Computed values

Calculations on TiPd4In3 in P4/mmm with r2SCAN yield a 3d orbital population per Ti atom (occupied states) of 2.6, a barycentre of the filled part of the Ti 3d band referenced to the Fermi energy of -2.11 eV, a 4d orbital population per Pd atom (occupied states) of 9.3, a barycentre of the filled part of the Pd 4d band referenced to the Fermi energy of -3.43 eV, a 5s orbital population per In atom (occupied states) of 1.0 and a barycentre of the filled part of the In 5s band referenced to the Fermi energy of -6.57 eV.
Calculations on C12H16CoN2O6 in C2/c with r2SCAN+rVV10 yield a 2p orbital population per C atom (occupied states) of 2.5, a centre of gravity of the occupied C 2p states with respect to the top of the valence band of -5.99 eV, a 2p orbital population per O atom (occupied states) of 4.8 and a centre of gravity of the occupied O 2p states with respect to the top of the valence band of -4.92 eV.
Calculations on Ca3CoIrO6 in C2/c with r2SCAN+U yield a 3d orbital population per Co atom (occupied states) of 7.2, a centre of gravity of the occupied Co 3d states with respect to the top of the valence band of -3.90 eV, a 5d orbital population per Ir atom (occupied states) of 6.7, a centre of gravity of the occupied Ir 5d states with respect to the top of the valence band of -3.68 eV, a 2p orbital population per O atom (occupied states) of 5.2 and a centre of gravity of the occupied O 2p states with respect to the top of the valence band of -3.74 eV.
Calculations on YPt4Zn2Al in R-3m with r2SCAN yield a 3p orbital population per Al atom (occupied states) of 2.4 and a barycentre of the filled part of the Al 3p band referenced to the Fermi energy of -4.95 eV.